Computed values

CuAl2-type AgIn₂ | PBEsol | near-Fermi-level density of states (DOS, window half-width ≈ 0.4 eV): 0.385 states/eV per atom
Sc₆C₂Bi₃(1 0 1) surface (I4/mmm, No. 139), t_film = 8.7 Å | r2SCAN | γ_surf: 1.0 J m⁻²